DFT results

compound	space group	case	method	remark	result
IrAl3	P63/mmc	point defect Ir_i	PBEsol + transition-state theory with r2SCAN vibrations	the same calculation in r2SCAN missed its lab check on diffusion in compounds; a lower path may exist; may depend on the cell's size; may not be converged with the cell's size; the crystal distorts easily, so it may depend on the cell; an unusually large prefactor, for which the harmonic approximation is untested	base-10 logarithm of the c-axis defect diffusivity in cm²/s at 300 °C -18.0
I-loss channel forming HfOI⁻ in DEA to gaseous HfOI2	-	-	ωB97M-V//ωB97X-D3(BJ)	not checked against measurements	0 K thermochemical limit for the reaction 1.50 eV
elementary step SiHF* + * → SiF* + H* on NbSi2(10-12) with Si termination	-	-	rev-vdW-DF2	this method missed its lab check; the surface itself rearranges	Ea from the adsorbed reactant 0.11 eV
a-SiN:H ([H] = 20 at.%, cell composition Si44N62H26)	-	one CH4 molecule, at one cell's lowest site, centred 1.91 Å from the nearest atom of the undisturbed glass, closest contact H to H 1.91 Å	r2SCAN+rVV10	not checked against measurements; the glass is a bond-switching model	solution energy (relative to the free gas, negative if bound) 0.49 eV; zero-point correction to the dissolution energy 0.12 eV